Simulation summary

bare W(110) surface, band of the C-H stretch of CH bonded to two C and two W (mixed with the C-H stretch of CH bonded to two C and W; one mode per cell) at the reacting site after the step aniline → NHPh* + H* (aniline dissociates at a bond to H), 1.1 nm² cell / r2SCAN+rVV10 (remark: the product may have lower forms) / mean length of the stretching bonds: 1.094 Å / Cartesian force constant between the bond's two atoms (along the bond): 29.9 eV/Å² / share of the named motion in the band: 54 %
Al(CH3CH(CH2)CH3)3Cl* ⟶ Al(CH3CH(CH2)CH3)3* + Cl* over Al-terminated D023-ZrAl3(110) / optB88-vdW//rev-vdW-DF2 (remark: the same calculation in rev-vdW-DF2 missed its lab check; a reactant or product has no intact minimum) / activation barrier from the adsorbed reactant: 0.37 eV
Ag (space group Fm-3m), Rh_Ag at the 1/2⟨110⟩ edge dislocation, Burgers vector 1/2⟨110⟩, line along ⟨112⟩, glide plane (111), one defect per 9.9 Å of line / RPBE on PBEsol geometries (remark: the same calculation in r2SCAN missed its lab check) / binding energy to the dislocation (positive if they attract): 0.03 eV
α-cristobalite SiO2(101) slab bearing 4.9 single silanols (≡Si-OH) per square nanometer of surface, band of the antisymmetric C-H stretch of CH3 bonded to Si (6 modes per cell) at the reacting site before the step O-SiMe3* + SiH2Cl2 → O-SiH2Cl* + SiMe3Cl (earlier: SiMe3(NMe2) binds at O-H and loses NMe2 as HNMe2), 1.6 nm² cell / rev-vdW-DF2 / mean length of the stretching bonds: 1.103 Å
a single Ru adatom on one layer of pseudomorphic Zn on Cu(100) / RPBE (remark: not checked against measurements; the adatom is metastable, as it's lower once it enters or rearranges the surface; the adatom is partly embedded, or the surface buckles under it; probably depends on the cell's size; functionals disagree on its spin; the added element's arrangement is assumed) / barrier for exchange with a surface atom: 0.422 eV
non-crystalline In-Zn oxide of metal composition In:Zn = 2:1, In atom (bonded to 5 O at 2.07 to 2.18 Å), defect-free, quenched sample 3 / HSE06 on r2SCAN geometries (remark: such values missed their lab check, which had only other elements; a learned potential made the glass; the sign means little, as η is near 1) / quadrupole coupling C_Q of ¹¹⁵In: 250 MHz
theta-Al2O3, (H_i–Mg_Al) defect complex, charge +1, spin 1/2, on the Al site with 6 O at a mean 1.93 Å, about C1 symmetry, nucleus: O with 3 Al at 1.76 to 1.90 Å, 2.94 Å from the atom with the most spin / DD-PBE0 on HSE06 geometries (remark: HSE06, which gave the structure, may spread the hole too far) / isotropic ¹⁷O hyperfine coupling a: -6.18 MHz / axial ¹⁷O hyperfine coupling b (A∥ = a + 2b): -5.26 MHz / quadrupole coupling eQVzz/h of ¹⁷O: 2.60 MHz / net spin on the atom (in its Voronoi cell): 0.027 electrons
clean GaAs (110) facet, reaction AsH3(g) → AsH2* + H* (dissociative adsorption; AsH2 goes to the Ga atom and H to the Sb atom) at two bonded surface atoms (bare Ga and bare Sb), 1.35 nm² cell / r2SCAN+rVV10 (remark: this method missed its lab check on barriers) / activation barrier (from the adsorbed state): 1.13 eV / transition-state energy (relative to the separated reactants): 0.46 eV / reverse barrier: 0.56 eV
Si4O5N2 on (001) silicon, O atom (bonded to 2 Si at 1.63 to 1.64 Å with an angle of 130°; 0.2 Å from the defect's centre; 3.2 Å into the amorphous Si4O5N2 from the interface) at an N vacancy (charge 0; spin moment 1 μB; 3.0 Å into the amorphous Si4O5N2 from the interface) in a stack / PBEsol ΔSCF on HSE06 geometries (remark: atoms' shifts narrowly missed their lab check; one small model of the interface; the mean of any spin-split line; atoms move off their sites) / core-level O 1s binding-energy shift (relative to the same atom without the defect): 0.25 eV
amorphous indium gallium zinc oxide with an atomic ratio of In:Ga:Zn = 2:1:1, O atom (bonded to 2 In, 1 Ga and 1 Zn at 1.89 to 2.23 Å), defect-free, quenched sample 8 / r2SCAN (remark: such values missed their lab check; a learned potential made the glass) / quadrupole coupling C_Q of ¹⁷O: 2.37 MHz / field-gradient asymmetry η: 0.35
InP(110) + 5.4 Br/nm² (adsorbed on the bare surface), removal of one surface atom as InBr(g), 1.47 nm² cell / r2SCAN+rVV10 (remark: not checked against measurements; a rebuilt layer, which a real surface needn't reach; an upper bound) / removal energy (at the easiest site found, with any ligands taken from the surface): 2.87 eV
decomposition of adsorbed Ru(CH3)(CO)2 to adsorbed Ru(CO)2 and adsorbed CH3 on the Ru(0001) surface / harmonic transition-state theory on optB88-vdW//rev-vdW-DF2 (remark: the same calculation in rev-vdW-DF2 missed its lab check on barriers; a ligand is bound by another atom than usual) / log10 of the forward rate constant in s⁻¹ (200 °C): 8.4 / log10 of the forward rate constant in s⁻¹ (300 °C): 9.0 / log10 of the backward rate constant in s⁻¹ (300 °C, per site at unit coverages): 7.0
α-GaN, (Be_i–Fe_Ga) defect complex, charge +1, Cs symmetry, local vibrational mode: the 3rd highest of 7, in a phonon gap / PBEsol at r2SCAN's lattice (remark: its lab check passed, but had no case like this) / harmonic wavenumber: 475 cm-1
As vacancy near the heterointerface of In0.5Al0.5As grown pseudomorphically on In0.5Ga0.5As(001), 2.2 Å into the In0.5Al0.5As from interface 1, at a site bonded to 2 Al + 2 In / HSE06 (remark: one site in one model; the defect moves or rebonds away from this site) / net spin moment (charge state -3): 0.00 μB / shortest distance across the vacancy, Al-In (charge state -3): 2.67 Å
reaction Mo((CH3)3CN)2Cl2* → Mo(CH3C(CH2)(CH3)N)((CH3)3CN)Cl2* + H* on Mo(110) precovered with 9.1 CO per nm², 1.75 nm² cell / RPBE//rev-vdW-DF2 (remark: the surface itself rearranges; the layer rearranges into a higher form than its reference, and a lower one may exist) / energy of the transition state less that on the clean surface, both relative to the gas: 5.28 eV
stibnite Sb2S3 (space group Pnma), Pd on Sb's site, on the 4c site with 5 S neighbours at a mean 2.70 Å / r2SCAN+rVV10 / distance from the Pd atom to its nearest neighbour, S (charge -3): 2.29 Å / displacement of the Pd atom from the lattice site (charge -3): 1.53 Å
freestanding Hf0.5Zr0.5O2 membrane with (001) faces and 6 cation layers, derived from the monoclinic P21/c polymorph, Hf and Zr in alternate planes, 2×1 cell, bare, doped with 1 Ta for Hf and 1 N for O per 53 Å² cell, dopants in the middle layers / LDA on r2SCAN+rVV10 geometries (remark: not checked against measurements) / solution energy (taking up monoclinic TaON and giving off monoclinic HfO2): 0.544 eV per Ta
Ti5Si3 (space group P63/mcm), Mg migration by the interstitial mechanism / RPBE on r2SCAN geometries (remark: not checked against measurements) / migration barrier (along [001]): 1.05 eV / upper bound on the migration barrier (in all three dimensions): 3.40 eV / solution energy at the highest saddle (against bulk Mg): 3.73 eV
dangling orbital on indium coordinated by two P and one O in the vicinity of the interface that Al2O3 forms with the In-terminated (001) surface of InP, 0.5 Å into the InP from interface 1, the upper cation-terminated (001) face of InP against Al2O3, total charge 0, reaction: In• + H2O → In-OH + H / r2SCAN (remark: one path at one site in one model; the released atom ends up bonded, not free; the reactants have a lower arrangement; the products have a lower arrangement; only H's modes are counted; not checked against measurements) / zero-point correction to the forward barrier (with hydrogen): -0.188 eV / zero-point correction to the forward barrier (with deuterium): -0.133 eV / zero-point correction to the reverse barrier (with hydrogen): -0.088 eV / zero-point correction to the reverse barrier (with deuterium): -0.062 eV / zero-point correction to the reaction energy (with hydrogen): -0.100 eV / zero-point correction to the reaction energy (with deuterium): -0.071 eV
In3AlAs4 (space group P-43m), interstitial Ag, an ordered alloy / DD-RSH-CAM (remark: a lower state may be missing; this method missed its lab check) / highest stable charge: 1 e / lowest stable charge: 0.00 e
pristine Al(111), ordered monolayer of the amine C6H7N (R-NH2 → RNH2*, R = phenyl), 3.63 molecules per nm², 1 per cell / r2SCAN+rVV10 on rev-vdW-DF2 geometries (remark: not checked against measurements; a thicker slab binds a little more weakly) / reaction energy per molecule (from the uncoated surface and the gas, negative if favourable): -0.84 eV
body-centered cubic Nb, (Vac_Nb–Sn_Nb) defect complex, in the lowest form on its migration path / PBEsol (remark: a rival form or path lies close; this method missed its lab check) / relaxation volume: -5.1 Å³
the gas-phase abstraction Ta(CH3O)5 + H → Ta(CH3O)4(HCHO) + H2 / transition-state theory with Eckart tunneling on ωB97M-V//ωB97X-D3(BJ) (remark: not checked against measurements) / log10 of the reaction probability per collision (100 °C, high-pressure limit): -5.4 / log10 of the reaction probability per collision (200 °C, high-pressure limit): -4.9 / log10 of the reaction probability per collision (300 °C, high-pressure limit): -4.5 / log10 of the reaction probability per collision (400 °C, high-pressure limit): -4.2
a bilayer of MoSSe (Se-Mo-S from the bottom) on MoSSe (S-Mo-Se from the bottom) in AbA BcB stacking, at -2% biaxial strain, sites lettered from the bottom, anions in capitals / r2SCAN+rVV10 (remark: not checked against measurements) / electron transfer from the lower layer to the upper: 0.83 ×10¹² cm⁻²
tetragonal BaTiO3 (space group P4mm), Ag on Ti's site / r2SCAN (remark: the perfect host is probably unstable at 0 K) / Bader charge of the Ag atom (defect charge +1): 1.51 e / Bader charge of the Ag atom (defect charge 0): 1.37 e / Bader charge of the Ag atom (defect charge -2): 1.03 e / Bader charge of the Ag atom (defect charge -3): 0.70 e
RhAl (CsCl prototype), Σ5 (310)[001] symmetric tilt GB, Nb on Al site, substituting for Al 1.3 Å from the boundary plane, one solute atom per 0.84 nm² / r2SCAN (remark: not checked against measurements) / segregation energy from a substitutional site in bulk RhAl (negative if bound): -0.39 eV
anatase TiO2:Cl (I41/amd) with Cl_O on 3.12% of O sites, 1.8×10²¹ cm⁻³, periodic array of neutral dopants, at the undoped r2SCAN lattice, site symmetry m, no spin-orbit coupling / TASK on r2SCAN geometries (remark: the same calculation in HSE06 missed its lab check) / optical effective mass (undoped host with as many electrons in rigid bands): 1.13 m_e / unscreened plasma energy (undoped host with as many electrons in rigid bands): 1.50 eV
gas-phase reaction NbF3I2 + HI → NbF2I3 + HF / ωB97M-V//ωB97X-D3(BJ) (remark: this method missed its lab check on activation energies) / activation enthalpy at 298 K (from separated reactants, singlet path): 43.0 kJ/mol
non-crystalline In-Ga oxide of metal composition In:Ga = 3:1, nearest metal to an H on metal at an O vacancy holding one H (charge +1) / HSE06 ΔSCF on r2SCAN geometries (remark: not checked against measurements; a learned potential made the glass; some sites aren't minima in HSE06; some sites include a lasting rearrangement of the glass) / scatter (1σ) of the core-level Ga 2p binding-energy shift (over 10 sites where that is Ga): 0.22 eV
CoCl2* → CoCl* + Cl* on the Si-terminated CoSi2(111) surface with 5.4 CH3/nm² preadsorbed, 1.12 nm² cell / r2SCAN+rVV10//rev-vdW-DF2 (remark: the same calculation in rev-vdW-DF2 missed its lab check on clean surfaces' barriers; the saddle has no imaginary mode on a rigid slab; the surface itself rearranges) / energy of the transition state relative to the gas-phase reactant: -2.78 eV / energy of the transition state less that on the clean surface, both relative to the gas: -0.09 eV
non-crystalline Ga-Zn oxide of metal composition Ga:Zn = 1:2, Zn atom (neighbours O at 1.92, 1.95 and 2.06 Å; H at 1.59 Å; nearest metal Zn at 2.82 Å; 1.59 Å from the defect) at interstitial H (charge -1; as H on metal; nearest metals Zn at 1.6 Å, Zn at 1.7 Å, Ga at 2.5 Å, Zn at 2.9 Å and Zn at 2.9 Å) / r2SCAN ΔSCF (remark: not checked against measurements; a learned potential made the glass; usually not the lowest form at this charge; includes a lasting rearrangement of the glass; without the cell's charged background, about 0.2 eV higher per unit of positive charge) / core-level Zn 2p binding-energy shift (relative to its element's mean in the defect-free film): -0.19 eV
non-crystalline Ga-Zn oxide of metal composition Ga:Zn = 5:1, O atom (bonded to 2 Ga and 1 Zn; 3.67 Å from the defect) at an O vacancy (charge +2; the missing O was bonded to 4 Ga; nearest metals Ga at 2.0 Å, Ga at 2.1 Å, Ga at 2.3 Å, Ga at 2.4 Å and Ga at 3.6 Å) / HSE06 on r2SCAN geometries (remark: such values missed their lab check; a learned potential made the glass) / quadrupole coupling C_Q of ¹⁷O: 5.71 MHz